Simulation summary

half-Heusler HfPdSn (space group F-43m), +1.2% biaxial strain in the (111) plane; HSE06 hybrid DFT; computed band gap 0.5 eV
ScInY2N4 (space group C2/m); vdW-DF-cx; hole mass (harmonic mean over directions) 0.655 m_e